When the gas-phase dissociative ionization e⁻ + TiF4(NHMe2) → TiF4 + HNMe2⁺ + 2 e⁻ is calculated with r2SCAN-D4//ωB97X-D3(BJ) (remark: not checked against measurements), the thermochemical onset at 0 K is 8.91 eV. We ran r2SCAN-D4//ωB97X-D3(BJ) on the reaction AlCl(OSiH3)(g) + e⁻ → AlCl⁻(g) + SiH3O(g) (remark: not checked against measurements) and found that its thermochemical onset at 0 K is 3.50 eV. When e + W(PH3) → PH3+ + W- + e (ion-pair production, gas phase) is calculated with ωB97M-V//ωB97X-D3(BJ) (remark: not checked against measurements; includes a large, rough spin-orbit shift; a ground state's spin is unsure; the neutral has a lower form), the thermochemical onset at 0 K is 9.76 eV. When the gas-phase dissociative ionization e⁻ + MoO2Cl(NMe2) → MoO2(NMe2)⁺ + Cl + 2 e⁻ is calculated with PBE0-D3(BJ)//ωB97X-D3(BJ) (remark: not checked against measurements), the thermochemical onset at 0 K is 12.31 eV. We ran PBE0-D3(BJ)//ωB97X-D3(BJ) on the appearance of S⁺ from gaseous RuS2 under electron impact (co-products: RuS + 2 e⁻) (remark: not checked against measurements; a ground state's spin is unsure) and found that its thermochemical onset at 0 K is 13.94 eV. We ran ωB97M-V//ωB97X-D3(BJ) on the gas-phase dissociative ionization e⁻ + BMe(NMe2)2 → BMe(NMe2) + NMe2⁺ + 2 e⁻ (remark: not checked against measurements; a ground state's spin is unsure; the ion is taken intact, though it has a lower isomer) and found that its thermochemical onset at 0 K is 13.53 eV. When the gas-phase dissociative ionization e⁻ + SnCl4(py) → SnCl3(py)⁺ + Cl + 2 e⁻ (py: pyridine) is calculated with B2GP-PLYP-D3(BJ)//ωB97X-D3(BJ) (remark: not checked against measurements), the thermochemical onset at 0 K is 9.71 eV. We ran ωB97M-V//ωB97X-D3(BJ) on the gas-phase dissociative ionization e⁻ + hmds → (CH3)3SiN + SiMe3⁺ + 2 e⁻ (parent molecule: bis(trimethylsilyl)aminyl radical) (remark: not checked against measurements) and found that its thermochemical onset at 0 K is 10.50 eV. When electron-impact cracking of WFCl2 gas to WCl2⁺ + F + 2e⁻ is calculated with CCSD(T)//ωB97X-D3(BJ) (remark: not checked against measurements), the thermochemical onset at 0 K is 13.66 eV. When dissociative ionization of gaseous GaI by electron impact to form Ga⁺ + I + 2 e⁻ is calculated with B2GP-PLYP-D3(BJ)//ωB97X-D3(BJ) (remark: not checked against measurements), the thermochemical onset at 0 K is 9.46 eV. When the gas-phase dissociative electron attachment e⁻ + BH(OiPr) → B(OiPr) + H⁻ is calculated with ωB97M-V//ωB97X-D3(BJ) (remark: not checked against measurements), the thermochemical onset at 0 K is 1.46 eV. When the gas-phase dissociative electron attachment e⁻ + SnEt4 → SnEt3 + C2H5⁻ is calculated with PBE0-D3(BJ)//ωB97X-D3(BJ) (remark: not checked against measurements), the thermochemical onset at 0 K is 3.03 eV. We ran r2SCAN-D4//ωB97X-D3(BJ) on the gas-phase dissociative ionization e⁻ + BH2(NEtMe) → BH(NEtMe) + H⁺ + 2 e⁻ (remark: not checked against measurements) and found that its thermochemical onset at 0 K is 17.90 eV. When the gas-phase dissociative ionization e⁻ + HfCl4(NMe3) → HfCl4⁺ + NMe3 + 2 e⁻ is calculated with B2GP-PLYP-D3(BJ)//ωB97X-D3(BJ) (remark: not checked against measurements), the thermochemical onset at 0 K is 12.60 eV. We ran PBE0-D3(BJ)//ωB97X-D3(BJ) on the gas-phase dissociative electron attachment e⁻ + SH(OEt) → SH⁻ + OEt (remark: not checked against measurements; a structure keeps a stray imaginary mode) and found that its thermochemical onset at 0 K is 0.20 eV. We ran r2SCAN-D4//ωB97X-D3(BJ) on dissociative electron attachment to gas-phase MoSCl yielding MoS⁻ + Cl (remark: not checked against measurements) and found that its thermochemical onset at 0 K is 2.87 eV. We ran B2GP-PLYP-D3(BJ)//ωB97X-D3(BJ) on the gas-phase dissociative ionization e⁻ + Zn(OH)(iPr-amd) → Zn(OH) + iPr-amd⁺ (rearranged) + 2 e⁻ (iPr-amd: N,N'-diisopropylacetamidinato) (remark: not checked against measurements) and found that its thermochemical onset at 0 K is 9.25 eV. We ran ωB97M-V//ωB97X-D3(BJ) on the reaction InFCl2(g) + e⁻ → InCl2⁺(g) + F⁻(g) + e⁻ (remark: not checked against measurements) and found that its thermochemical onset at 0 K is 9.24 eV. We ran PBE0-D3(BJ)//ωB97X-D3(BJ) on the gas-phase dissociative electron attachment e⁻ + GaBr3(OMe2) → GaBr2(OMe2)⁻ (as loosely held pieces) + Br (remark: not checked against measurements) and found that its thermochemical onset at 0 K is 1.13 eV. When the CF3⁺ + NF2⁻ channel in the electron-impact ion-pair dissociation of gas-phase CF3NF2 (parent molecule: pentafluoromethylamine) is calculated with CCSD(T)//ωB97X-D3(BJ) (remark: not checked against measurements), the thermochemical onset at 0 K is 10.69 eV. We ran r2SCAN-D4//ωB97X-D3(BJ) on the reaction CH2ClCH2Cl(g) + e⁻ → CH2ClCHCl⁺(g) + H⁻(g) + e⁻ (parent molecule: 1,2-dichloroethane) (remark: not checked against measurements) and found that its thermochemical onset at 0 K is 11.40 eV. When the gas-phase dissociative electron attachment e⁻ + HfCl3(acac) → HfCl2(acac)⁻ + Cl (acac: acetylacetonato) is calculated with ωB97M-V//ωB97X-D3(BJ) (remark: not checked against measurements; a ground state's spin is unsure), the thermochemical onset at 0 K is 3.64 eV. We ran r2SCAN-D4//ωB97X-D3(BJ) on dissociative electron attachment to gas-phase OsF5 yielding OsF4⁻ + F (remark: not checked against measurements) and found that its thermochemical onset at 0 K is -0.25 eV. We ran CCSD(T)//ωB97X-D3(BJ) on dissociative ionization of gaseous IF by electron impact to form I⁺ + F + 2 e⁻ (remark: not checked against measurements) and found that its thermochemical onset at 0 K is 12.96 eV. We ran r2SCAN-D4//ωB97X-D3(BJ) on the appearance of Cl⁺ from gaseous ZrHCl under electron impact (co-products: ZrH + 2 e⁻) (remark: not checked against measurements; a ground state's spin is unsure) and found that its thermochemical onset at 0 K is 18.19 eV. When the gas-phase dissociative electron attachment e⁻ + ZnCl2(OMe2) → ZnCl(OMe2)⁻ (as loosely held pieces) + Cl is calculated with B2GP-PLYP-D3(BJ)//ωB97X-D3(BJ) (remark: not checked against measurements), the thermochemical onset at 0 K is 2.74 eV. When the gas-phase dissociative electron attachment e⁻ + Mg(iPr)Cl → Mg(iPr) + Cl⁻ is calculated with r2SCAN-D4//ωB97X-D3(BJ) (remark: not checked against measurements), the thermochemical onset at 0 K is 1.19 eV. When the appearance of F⁺ from gaseous NbOF2 under electron impact (co-products: NbOF + 2 e⁻) is calculated with B2GP-PLYP-D3(BJ)//ωB97X-D3(BJ) (remark: not checked against measurements), the thermochemical onset at 0 K is 23.76 eV. When the process GeH(CF3)(g) + e⁻ → Ge(CF3)⁺(g, rearranged) + H(g) + 2e⁻ is calculated with B2GP-PLYP-D3(BJ)//ωB97X-D3(BJ) (remark: not checked against measurements), the thermochemical onset at 0 K is 10.08 eV. We ran CCSD(T)//ωB97X-D3(BJ) on the gas-phase dissociative ionization e⁻ + HNEtMe → CH3NHCHCH3⁺ + H + 2 e⁻ (parent molecule: ethylmethylamine) and found that its thermochemical onset at 0 K is 9.17 eV. When the gas-phase dissociative electron attachment e⁻ + TeHEt → TeEt + H⁻ is calculated with B2GP-PLYP-D3(BJ)//ωB97X-D3(BJ) (remark: not checked against measurements), the thermochemical onset at 0 K is 2.11 eV. When the gas-phase dissociative ionization e⁻ + SiPhF2 → SiF2 + Ph⁺ + 2 e⁻ is calculated with B2GP-PLYP-D3(BJ)//ωB97X-D3(BJ) (remark: not checked against measurements), the thermochemical onset at 0 K is 10.44 eV.